Computed values

When AuGa8 [I4/mmm] is calculated with GGA-PBEsol, the density is 8.00 g/cm³ and the electronic density of states at the Fermi level N(E_F) is 0.37 per eV per atom.